Computed values

NbAl₃ (I4/mmm), D0_22 structure, biaxial tension in (100) with ε₁₁ = ε₂₂, σ₃₃ = 0 along the plane normal by r2SCAN (remark: past the first instability in r2SCAN) → Nb-Al bond length (most elongated bond) under a biaxial strain of 10% 3.208 Å, Nb-Al bond length (most elongated bond) under a biaxial strain of 11% 3.245 Å, Nb-Al bond length (most elongated bond) under a biaxial strain of 12% 3.279 Å, Nb-Al bond length (most elongated bond) under a biaxial strain of 14% 3.307 Å